Computed values

Formula, System, Method, Remark, log10 of the Cu(111)/SiO₂ uptake rate ratio at 150 °C, log10 of the Cu(111)/SiO₂ uptake rate ratio at 250 °C, log10 of the Cu(111)/SiO₂ uptake rate ratio at 350 °C
bare Cu(111) versus amorphous SiO2 with 4.1 OH per nm², "initial uptake of (cyclopentadienyl)tris(dimethylamido)hafnium after the inhibitor trimethoxy(phenyl)silane (100 Pa; a full layer wherever it stays), precursor at 10 Pa", transition-state theory on rev-vdW-DF2//r2SCAN+rVV10 (no better than guessing on published processes), "this method missed its lab check on sticking probabilities; first steps on ideal surfaces, not a film's selectivity; one patch of a glass that a learned potential made; the slab has a lower form; this approach missed its lab check on selectivity; uptake on Cu(111) may be too high", -1.6, -2.5, -3.1